Simulation summary

| formula | space group | case | theory | remark | initial-state Si 2p binding-energy shift from the perfect crystal (one atom 2.7 Å from the defect's centre, the higher in value of 2 sorts there) [eV] | initial-state C 1s binding-energy shift from the perfect crystal (one atom 3.4 Å from the defect's centre, the lower in value of 2 sorts there) [eV] | initial-state C 1s binding-energy shift from the perfect crystal (one atom 3.4 Å from the defect's centre, the higher in value of 2 sorts there) [eV] | initial-state Si 2p binding-energy shift from the perfect crystal (one atom 3.4 Å from the defect's centre) [eV] | initial-state C 1s binding-energy shift from the perfect crystal (one atom 3.5 Å from the defect's centre) [eV] | initial-state Si 2p binding-energy shift from the perfect crystal (one atom 4.0 Å from the defect's centre) [eV] |
|---|---|---|---|---|---|---|---|---|---|---|
| 4H-SiC | P6_3mc | complex formed by a Ti substitutional on Si and a Sc substitutional on Si (Ti_{Si}–Sc_{Si}), 4H polytype, charge -1, on the Si site with 4 C at 1.88 to 1.89 Å | r2SCAN | such values missed their lab check | -0.41 | -0.74 | -0.14 | -0.48 | -1.31 | -0.28 |